| Formula | Symmetry | System | Theory | Remark | Result |
|---|---|---|---|---|---|
| hexagonal Re | P63/mmc | slip by 1/3[-1-123] on the (11-22) plane | RPBE on r2SCAN geometries | not checked against measurements | unstable stacking energy, atoms relaxed laterally as well as along the fault normal 2045 mJ/m² |
| C_Si–H complex near the Si(001)/SiO2 interface | - | z = 3.8 Å into Si, with z = 0 at interface 1 | hybrid DFT (HSE06) | one site in one model; shallow levels aren't counted | stable charge state q for EF = EV (Si) 0.00 e; equilibrium defect charge for the Fermi level at EC of Si -1 e |
| SiO2(101) (α-cristobalite, 4.9 single silanols/nm²) | - | band of the C-C stretch of CH bonded to two C (mixed with the bend of CH bonded to two C; the 2nd highest in wavenumber of 4 such; one mode per cell) at the reacting site after the step O-H* + SiPh(OMe)3 → O-SiPh(OMe)2* + MeOH, 1.6 nm² surface cell | rev-vdW-DF2 | the product may have lower forms | average length of the bonds undergoing the stretching vibration 1.399 Å |
| C | Fd-3m | Hf on C's site | DFT (r2SCAN) | - | closest hafnium–carbon distance, charge state +1 1.88 Å; off-center displacement of Hf (charge state +1) 0.42 Å; closest hafnium–carbon distance, charge state 0 1.87 Å; off-center displacement of Hf (charge state 0) 0.45 Å; closest hafnium–carbon distance, charge state -1 1.89 Å; off-center displacement of Hf (charge state -1) 0.07 Å |